First-principles data

With vdW-DF-C09, we obtain for TiPd5P (P4/mmm, no. 123) an average DOS within approximately ±0.2 eV of the Fermi level of 0.565 states/eV per atom.
With DFT-LDA, we obtain for TiCoGe (P63/mmc) an enthalpy of formation of -0.66 eV/atom.
With GFN1-xTB (tight binding), we obtain for Be4SeTe3 (P-4m2) (at 2 GPa) a volume of 19.9 Å³ per atom.
With N12, we obtain for AgBO2 (C2/m) an electron effective mass of 0.74 m_0.
With r2SCAN meta-GGA, we obtain for ordered Ta0.5Nb0.5C (P-6m2, no. 187) a basal-plane resistivity scaling figure of merit (ρ_0λ) of 11.24 10⁻¹⁶ Ω m² and a c-axis resistivity scaling figure of merit (ρ_0λ) of 6.442 10⁻¹⁶ Ω m².
With HSE06 hybrid DFT, we obtain for RbCd5 (P6/mmm, no. 191) an average DOS within approximately ±0.2 eV of the Fermi level of 0.381 states/eV per atom.
Calculations on Ta2AgPdAl2 (C2/m, no. 12) (in the unit cell of Ta2CuPdAl2) with DFT (PBEsol) yield a lowest optical phonon frequency at Γ (imaginary shown as negative) of 71.06 cm^-1.
Calculations on AgCu2AsS4 (I-42m) with AM05 (remark: doubtful: it includes the strain energy of another functional's geometry) yield an enthalpy of formation of -0.12 eV/atom.